[HSE06] Cu8Fe [I4/mmm, No. 139] (remark: not the ground state): DOS within ~0.2 eV of EF = 0.272 states/eV per atom, spin polarization near the Fermi level = -16.85 %, max. atomic spin moment ms = 3.412 μB
[PET-OMat-S (machine-learned potential)] SnYMg2N [P4/mmm, No. 123], neutral Mg-on-Sn antisite defect, 30-atom supercell, referenced to the pure elements: defect formation energy = 2.0 eV
[PBEsol] Ti2Cd2Tl3CsO8 [P-4, No. 81] (remark: doubtful: the cell and its end members may not have kept one structure): ΔE_mix vs. I-4 Cs2CdTiO4 and I-4 Tl2CdTiO4 = 1.999 meV atom⁻¹
[PBEsol] In3As2Sb [Cmc21], (110) surface, 13.0 Å film: surface energy = 0.4 J/m^2
[r2SCAN] Al2CuAg3 [P3m1, No. 156], Al-site Si (site 2 of 2), 1 of 8 replaced: DOS within ~0.4 eV of EF = 0.303 states/eV per atom
[PET-OMat-S (machine-learned potential)] HfVMnSi2 [C2/m]: Debye temperature ΘD from the average sound velocity = 453.3 K
[vdW-DF] (101) ZnCu4La5 surface [P4/mmm, No. 123], film thickness 3.5 Å: DOS within ~0.2 eV of EF = 1.473 states/eV per atom
[optB86b-vdW] (100) Al2ZnCu2 surface [Pmmn, No. 59], film thickness 8.1 Å: DOS within ~0.2 eV of EF = 0.351 states/eV per atom